First-principles data

Crystal; System; Theory; min. d(N–Nb), adsorbate N to surface Nb [Å]
N atom adsorbed on the clean Nb(110) surface; 0.81 adsorbates per nm²; RPBE; 2.03